First-principles data

| Crystal | Space group | Functional | Remark | E_form [eV atom⁻¹] | expt. |
|---|---|---|---|---|---|
| Zr2PtS6 | P-3m1 | r2SCAN+D3(BJ) | - | -1.42 | - |
| orthorhombic Mg3 Se2 Te1 | Imm2 | MS2 | doubtful: it includes the strain energy of another functional's geometry | -1.21 | - |
| tetragonal Na2 O4 Rb1 Sb1 | I-42m | SevenNet-0+D3(BJ) (machine-learned potential) | - | -1.70 | - |
| orthorhombic Ge1 Pd1 Pt1 Si1 | Pmc21 | MACE-MPA-0 (machine-learned potential) | - | -0.52 | - |
| Ca4PI5 | C2/m | optB88-vdW | doubtful: it includes the strain energy of another functional's geometry | -1.91 | - |
| ZrZnInAl | Pmmm | r2SCAN+SOC | - | -0.41 | - |
| tetragonal Al1 Cu1 Hg2 Te4 | I-42m | DFT (PBEsol) | - | -0.21 | - |
| orthorhombic Si2 V3 W1 | Fmm2 | TM | - | -0.49 | - |
| tetragonal Ag1 Ge2 Ta1 | P4/nmm | hybrid DFT (HSE06) | - | -0.06 | - |
| ScTiP2 | R-3m | DFT (r2SCAN) | - | -1.47 | - |
| hexagonal ordered Mo0.5W0.5C | P63/mmc | DFT (r2SCAN) | - | -0.08 | - |
| tetragonal Mn1 Si2 | P4/mmm | SCAN | doubtful: it includes the strain energy of another functional's geometry | -0.23 | - |
| trigonal C2 Ta3 | P-3m1 | DFT (PBEsol) | - | -0.61 | - |
| NbIr2Al | Fm-3m | RPA@r2SCAN | - | -0.53 | - |
| Co4CdInGe4 | C2/m | DFT (PBEsol) | - | -0.07 | - |
| tetragonal Ir2 Ta1 V1 | I-4m2 | DFT (r2SCAN) | - | -0.53 | - |
| orpiment (As2S3) | P21/c | PET-OMAD-S+D3(BJ) (machine-learned potential) | doubtful: it relaxed to a cell whose proportions differ from the given one's by over 8% | -0.23 | formation enthalpy = -91.6 kJ/mol (orpiment, 298.15 K) |
| trigonal Li1 Mg1 Na1 Se2 | P3m1 | vdW-DF2 | - | -1.43 | - |
| BaCuAs | P-6m2 | DFT (PBEsol) | - | -0.77 | - |
| monoclinic Nb1 Pt1 | P2/m | AM05 | - | -0.65 | - |
| orthorhombic Ga1 Hf2 Zn3 | Pmm2 | MACE-MPA-0 (machine-learned potential) | - | -0.31 | - |
| trigonal O6 P2 Ra1 | P-31m | r2SCAN+D4 | - | -2.48 | - |
| hexagonal In1 O2 Ti4 Zn1 | P-6m2 | optB88-vdW | - | -1.48 | - |
| triclinic Bi1 P4 S4 Sb3 | P1 | LAK | doubtful: it includes the strain energy of another functional's geometry | -0.08 | - |